Calculated properties

Formula  Case  Method  Remark  Result
a-In-Zn-O (cation ratio In:Zn = 5:1)  O atom (bonded to 3 In at 2.08 to 2.11 Å), quenched sample no. 4, free of defects  HSE06 on r2SCAN geometries  such values missed their lab check; a learned potential made the glass  quadrupole coupling C_Q of ¹⁷O 4.10 MHz
Nb self-diffusion along the Σ5 (210)[001] symmetric tilt grain boundary in bcc Nb  -  DFT-PBEsol  the same calculation in r2SCAN missed its lab check  formation energy of the Nb vacancy 1.08 eV; formation energy of the Nb self-interstitial 0.79 eV
the reaction Ru(tmm)(CO)3* → Ru(CH2C(CH)CH2)(CO)3* + H* on Al-terminated RuAl(100) precovered with 14.9 Al per nm²  1.61 nm² cell, tmm: trimethylenemethane  rev-vdW-DF2  this method missed its lab check on clean surfaces' barriers; the surface itself rearranges; an adsorbed state may be short-lived; the layer is metastable; a lower path, on which other bonds change too, may exist  activation barrier from the adsorbed reactant 2.19 eV
amorphous SiO2 with 1.4 free OH per nm²  ligand transfer O* + PF5 → O-PF4* + F*, which hands F to a top Si atom (originally bonded to 4 O), 1.45 nm² cell  r2SCAN+rVV10  not checked against measurements; one patch of a glass that a learned potential made; the site is in a strained three-membered ring; the surface is metastable, as it has a lower form  activation barrier (from the adsorbed state) 0.39 eV; transition-state energy (relative to the separated reactants) -0.23 eV; overall barrier (largest rise from any state to a later one) 0.39 eV
a free-standing (100) film of 6 cation layers cut from polar orthorhombic (Pca21) ZrO2  polar axis c, 1×2 cell, bare, doped with 2 In for Zr and 1 O vacancy per 51 Å² cell, dopants in the second cation layer  r2SCAN on r2SCAN+rVV10 geometries  the same calculation in r2SCAN+rVV10 missed its lab check; the doped film is only metastable with the dopants in the middle; includes a rearrangement of a face with the dopants in the middle  segregation energy from the film's middle (negative if favorable) -0.116 eV per In
argutite (GeO2)  Ag atom occupying a Ge lattice site, charge -1, spin 1, about D2h symmetry, nucleus: Ge with 6 O at 1.82 to 1.92 Å, 3.46 Å from the atom with the most spin, mean of 4 alike  r2SCAN on HSE06 geometries  -  quadrupole coupling eQVzz/h of ⁷³Ge 28.7 MHz; net spin on the atom (in its Voronoi cell) 0.002 electrons
non-crystalline CaMgSi2O6  one Ar atom, static structure, most stable location in one simulation box, center-to-nearest-atom distance in undisturbed glass: 2.42 Å, shortest contact: Ar···O 2.70 Å  r2SCAN+rVV10  a learned potential made the glass  harmonic wavenumber of the guest with the glass held still (highest mode) 190 cm-1; harmonic wavenumber of the guest with the glass held still (2nd highest mode) 170 cm-1; harmonic wavenumber of the guest with the glass held still (3rd highest mode) 110 cm-1
lone Ti adatom at a step of Ta(110) whose edge runs along a close-packed row  -  DFT-PBEsol  functionals disagree on its spin  energy at the step's foot relative to the terrace -1.070 eV